r²SCAN+rVV10 predicts that Al1 O6 Ti2 Tl1 (Cm) has a compression modulus of 78 GPa.